Simulation summary

[r²SCAN+rVV10] bare C54-phase TiSi₂(001), surface Ti atom (bonded to 8 Si, and to N of the adsorbate; 0.1 Å above the adsorbate-free surface's top heavy atom) beside intact adsorbed NMe3, 0.64 nm⁻² coverage (remark: the thin slab distorts; the surface is metastable, as it has a lower form): smallest bonded Ti–Si distance = 2.61 angstrom, length of the longest titanium–silicon bond = 2.95 angstrom, substrate–adsorbate bond distance d(Ti–N) = 2.40 angstrom